Calculated properties

Task: estimate the PET-OMat-S (machine-learned potential) result for rocksalt SnTe (space group Fm$\bar{3}$m, no. 225) ((0001) biaxial strain, ε$_{∥}$ = +2.25%, ε$_{⊥}$ = 0) (remark: without LO-TO splitting).
Answer: highest zone-center phonon frequency 72 cm-1
Experimentally, unstrained SnTe (rock salt, Fm-3m) has a zone-centre TO phonon of 3.2 meV (4 K).